Calculations on the loss of one H atom from adsorbed CH3CH(CH3)NH to the Ni/Si-terminated NiSi(111) surface, leaving CH3CH(CH3)N* and H* with RPBE//rev-vdW-DF2 (remark: not checked against measurements) yield an energy change of the surface reaction, each species adsorbed on its own of -0.08 eV.
With rev-vdW-DF2 on r2SCAN+rVV10 geometries, we obtain for the reaction Si-Si + HF → Si-F + H-Si of one molecule with one Si-Si bond in hydrogenated silicon-rich silicon nitride (SRN, a-SiN:H, H atomic fraction 13%) represented by Si52N56H16 (at one 2.34 Å bond picked as typical, with the attacked Si bonded to 3 N and 1 Si, and the leaving Si to 3 N and 1 Si at angles of 94°, 101° and 129° to the bond) (remark: the same calculation in r2SCAN+rVV10 missed its lab check on reaction energies; the glass is a bond-switching model; other bonds change too) a net reaction energy E_rxn (reference: molecule in vacuum and empty glass matrix, negative values favorable) of -0.18 eV.
Calculations on the reaction Ge2H6 → GeH2(GeH3)* + H* on clean p(2×2)-reconstructed Ge(100) surface with asymmetric dimers (1.28 nm² cell) with rev-vdW-DF2//r2SCAN+rVV10 (remark: not checked against measurements) yield a ΔE, separated reactants → adsorbed products of -1.34 eV.
With rev-vdW-DF2, we obtain for the reaction Mo(N(CH3)2)4* → Mo(CH3NCH2)(N(CH3)2)3* + H* on Mo(110) (remark: this method puts whole depositions too far uphill) an energy change of the surface reaction, each species adsorbed on its own of -1.20 eV.
With rev-vdW-DF2//r2SCAN+rVV10, we obtain for the reaction WF6 → WF5* + F* at a full inhibitor layer of (dimethylamino)trimethylsilane (bound by SiMe3(NMe2) + H* → SiC3H9* + C2H7N; 2.8 per nm²) on a-SiO2 with an OH site density of 4.1 sites/nm² (1.45 nm² cell) (remark: not checked against measurements; one patch of a glass that a learned potential made; the slab has a lower form) a ΔE, separated reactants → adsorbed products of 0.81 eV.
Calculations on the reaction N-H* + AsH3 → N-AsH2* + H2 on amorphous Si3N4, surface groups: 4.3 NH2/nm² + 4.3 NH/nm² (1.16 nm² cell) with ωB97M-V//r2SCAN+rVV10 (remark: not checked against measurements; its edge-sharing tetrahedra may be unusually reactive; one patch of a glass that a learned potential made; the slab has a lower form) yield a ΔE, separated reactants → adsorbed products of 0.27 eV, a reaction energy from the separated reactants to the separated products of 0.40 eV and an E_des of the gaseous product of 0.13 eV.
Calculations on the surface reaction H2O(ads) + O(ads) → 2 OH(ads) on Co/Si-terminated CoSi(100) with r2SCAN+rVV10//rev-vdW-DF2 (remark: not checked against measurements; the energy of spin polarization is rev-vdW-DF2's; the slab's lower magnetic state isn't used) yield an energy change of the surface reaction, each species adsorbed on its own of -0.67 eV.
Calculations on the surface reaction BH(ads) → B(ads) + H(ads) on Ru(0001) with RPBE//rev-vdW-DF2 (remark: not checked against measurements) yield an energy change of the surface reaction, each species adsorbed on its own of 0.02 eV.
With optB88-vdW//rev-vdW-DF2, we obtain for CH3CH2CH(ads) → CH3CH2C(ads) + H(ads) on Si-terminated TaSi2(10-12) (remark: not checked against measurements) an energy change of the surface reaction, each species adsorbed on its own of -0.24 eV.
With optB88-vdW//rev-vdW-DF2, we obtain for the surface reaction SiH3CH3* → SiH2CH3* + H* on the Si-terminated PtSi(011) surface (axes b < a < c) (remark: not checked against measurements) an energy change of the surface reaction, each species adsorbed on its own of -1.30 eV.
Calculations on the reaction Al(CH3CH(CH2)CH3)2(CH3O)* → Al(CH3CH(CH2)CH3)2* + CH3O* on Al-terminated Al3Ta(110) with rev-vdW-DF2 (remark: this method puts whole depositions too far uphill; a bond is so stretched that an adsorbate may be little more than its pieces) yield an energy change of the surface reaction, each species adsorbed on its own of 0.61 eV.
Calculations on the dissociation step CH(a) → C(a) + H(a) on Rh(111) with a pre-existing adlayer of 6.0 I atoms per nm² (1.01 nm² cell) with rev-vdW-DF2 (remark: not checked against measurements) yield an energy change of the surface reaction, each species adsorbed on its own of 0.70 eV.